First-principles data

crystal; space group; method; result
lithium orthotantalate (Li3TaO4); Pnma; HSE06; net spin moment 0.0 μB/atom
BiGeTaO6; P-421m; r2SCAN+rVV10; mean atomic volume 12 A^3/atom
barium hexafluorohafnate (BaHfF6); P42/mcm; r2SCAN; ΔEf -4.1 eV/atom
β-platinum dioxide; -; PBE; net spin moment 0.0 μB/atom
LiMnN2; Pna21; r2SCAN; mean atomic volume 11 A^3/atom
KNb(AsO4)2; Pnma; r2SCAN+rVV10; ΔEf -2.0 eV/atom
PdTeS; Pc; HSE06; theoretical minimum direct band gap 1.01 eV
KMgIr4ZnP2; P4/mmm; r2SCAN; mean atomic volume 18 A^3/atom